DFT results

* C40 tantalum disilicide (space group P6_422): PBE density of states within about 0.2 eV of the Fermi level 0.365 states/eV per atom
* TaNbP2 (space group P-6m2), (11-20) surface, 6.6 Å film: PBEsol density of states within about 0.2 eV of the Fermi level 0.591 states/eV per atom
* PdTiMoS6 (space group Cm): optB88-vdW density of states within about 0.2 eV of the Fermi level 0.199 states/eV per atom
* silver, (0001)-oriented film, thickness of about 14 Å, with substitution of the outermost Ag by In: vdW-DF-C09 density of states within about 0.2 eV of the Fermi level 0.322 states/eV per atom
* anti-CdI2-type Ti2O (space group P-3m1), (10-10) surface, 7.7 Å film: LDA density of states within about 0.2 eV of the Fermi level 1.352 states/eV per atom
* rutile vanadium dioxide (space group P4_2/mnm), (100)-oriented surface, 4.5 Å thick film: PBE density of states within about 0.2 eV of the Fermi level 0.964 states/eV per atom
* TiMoN (space group I-4m2), (100)-oriented surface, 8.5 Å thick film: LDA density of states within about 0.2 eV of the Fermi level 0.757 states/eV per atom
* GeSi3C3Sn (space group P3m1), (11-20) surface, 8.4 Å film: PBE+D3 density of states within about 0.2 eV of the Fermi level 0.274 states/eV per atom